{"compound": "wurtzite aluminum nitride", "space_group": "P63mc", "system": "palladium on the aluminum site, charge +1, spin 1, about C3v symmetry, nucleus: N with 3 Al at 1.93 to 1.94 Å and 1 Pd at 2.00 Å, 2.0 Å from the atom with the most spin", "method": "HSE06", "a_iso(¹⁴N) [MHz]": 0.63, "nitrogen-14 anisotropic hyperfine parameter (A∥ − a)/2 [MHz]": -1.86, "¹⁴N NQCC [MHz]": 5.05, "quadrupolar asymmetry parameter ηQ": 0.00, "spin density integrated over the atom's Voronoi cell [electrons]": -0.009, "PAW-sphere p spin population of the atom [electrons]": -0.008}